Crystal; Space group; System; Method; Result
double perovskite Sr2MgWO6; I4/m; -; r²SCAN+U; magnetic moment per atom 0.00 Bohr magnetons per atom
Hf2CoCuSn2; P-4m2; -; r²SCAN; magnetic moment per atom 0.00 Bohr magnetons per atom
Ba2FeSbO6; Fm-3m; temperature: 300, grain: 50; Boltzmann equation in PET-OMat, on a structure that the potential relaxed and DFT didn't; "average lattice thermal conductivity at 300 K from the Boltzmann transport equation with a machine-learned potential 5.50 W m⁻¹ K⁻¹; lattice thermal conductivity (LTC) along the highest-LTC direction, MLFF-based BTE, 300 K 5.50 W m⁻¹ K⁻¹; smallest principal value of the MLIP-based BTE lattice thermal conductivity tensor at 300 K 5.50 W m⁻¹ K⁻¹; κ_L anisotropy (max/min) at 300 K from the phonon BTE with an ML potential 1.00; MLIP-BTE average κ_lat at 300 K with no isotope scattering 5.52 W m⁻¹ K⁻¹; mean relative phonon linewidth at 300 K (BTE, machine-learning potential) 2.55 %"
MgInAsSe; P3m1; -; HSE06; magnetic moment per atom 0.00 Bohr magnetons per atom